DFT results

pristine Cu(100), ordered monolayer of the thiol C12H23F3S (R-SH → RS* + ½ H2, R = 12,12,12-trifluorododecyl), 2-molecule cell, 4.51 molecules/nm² / BEEF-vdW on rev-vdW-DF2 geometries (remark: not checked against measurements; without the metal adatoms that real thiolates bind) / reaction energy per molecule (from the uncoated surface and the gas, negative if favourable): -1.94 eV
pristine (-111) facet of monoclinic-phase HfO2, ordered monolayer of the alcohol C12H26O (R-OH → RO* + H*, R = dodecyl, H* on a surface anion), 2-molecule cell, 4.58 molecules/nm² / rev-vdW-DF2 (remark: not checked against measurements; protons moved, so the layer isn't quite the equation's product) / reaction energy per molecule (from the uncoated surface and the gas, negative if favourable): -2.29 eV / reaction energy per area (from the uncoated surface and the gas, negative if favourable): -10.5 eV/nm²
pristine (001) facet of monoclinic-phase WO3, ordered monolayer of the alcohol C12H26O (R-OH → RO* + H*, R = dodecyl, H* on a surface anion), 2-molecule cell, 3.69 molecules/nm² / optB88-vdW on rev-vdW-DF2 geometries (remark: not checked against measurements; protons moved, so the layer isn't quite the equation's product) / reaction energy per molecule (from the uncoated surface and the gas, negative if favourable): -2.66 eV
pristine Ru(0001), ordered monolayer of the sulfonic acid C4H10O3S (R-SO3H → RSO3* + ½ H2, R = butyl), 1-molecule cell, 3.17 molecules/nm² / optB88-vdW on rev-vdW-DF2 geometries (remark: not checked against measurements) / reaction energy per molecule (from the uncoated surface and the gas, negative if favourable): -2.24 eV
pristine Mo(110), ordered monolayer of the amine C6H7N (R-NH2 → RNH2*, R = phenyl), 2-molecule cell, 4.09 molecules/nm² / optB88-vdW on rev-vdW-DF2 geometries (remark: not checked against measurements) / reaction energy per molecule (from the uncoated surface and the gas, negative if favourable): -1.22 eV
SiO2(0001) (α-quartz, 9.7 geminal SiOH/nm²), ordered monolayer of the silanetriol C11H26O3Si (O-H* + R-Si(OH)3 → O-Si(OH)2R* + H2O, R = undecyl), 2-molecule cell, 3.25 molecules/nm² / rev-vdW-DF2 (remark: not checked against measurements; the silanes aren't cross-linked; includes a rearrangement of the surface) / reaction energy per molecule (from the uncoated surface and the gas, negative if favourable): -1.20 eV / reaction energy per area (from the uncoated surface and the gas, negative if favourable): -3.9 eV/nm²
clean (101) facet of anatase-phase TiO2, ordered monolayer of the amine C4H11N (R-NH2 → RNH2*, R = butyl), 2-molecule cell, 5.17 molecules/nm² / r2SCAN+rVV10 on rev-vdW-DF2 geometries (remark: not checked against measurements) / reaction energy per molecule (from the uncoated surface and the gas, negative if favourable): -1.48 eV
bare W(110), ordered monolayer of the alcohol C8H18O (R-OH → RO* + ½ H2, R = octyl), 4.04 molecules per nm², 2 per cell / optB88-vdW on rev-vdW-DF2 geometries (remark: not checked against measurements) / reaction energy per molecule (from the uncoated surface and the gas, negative if favourable): -2.43 eV
bare (0001) surface of α-Al2O3, ordered monolayer of the thiol C11H24S (R-SH → RS* + H*, R = undecyl, H* on a surface anion), 1-molecule cell, 2.56 molecules/nm² / optB88-vdW on rev-vdW-DF2 geometries (remark: not checked against measurements) / reaction energy per molecule (from the uncoated surface and the gas, negative if favourable): -2.75 eV
pristine (111) face of Cu2O, ordered monolayer of the amine C12H27N (R-NH2 → RNH2*, R = dodecyl), 3-molecule cell, 4.84 molecules/nm² / BEEF-vdW on rev-vdW-DF2 geometries (remark: not checked against measurements; a non-stoichiometric surface may be more stable; not every molecule is bonded to the surface; includes a rearrangement of the surface) / reaction energy per molecule (from the uncoated surface and the gas, negative if favourable): -1.76 eV
pristine (100) face of TiN, ordered monolayer of the carboxylic acid C11H5F17O2 (R-COOH → RCOO* + ½ H2, R = 1H,1H,2H,2H-perfluorodecyl), 1-molecule cell, 2.8 molecules/nm² / optB88-vdW on rev-vdW-DF2 geometries (remark: not checked against measurements) / reaction energy per molecule (from the uncoated surface and the gas, negative if favourable): -3.44 eV
(2×1) phase of H on Si(100) with all dimers doubly occupied (one H per dimer atom), ordered monolayer of the alkene C13H24 (Si-H* + R-CH=CH2 → Si-CH2CH2R*, R = undec-10-enyl), 2-molecule cell, 3.38 molecules/nm² / r2SCAN+rVV10 on rev-vdW-DF2 geometries (remark: not checked against measurements) / reaction energy per molecule (from the uncoated surface and the gas, negative if favourable): -2.38 eV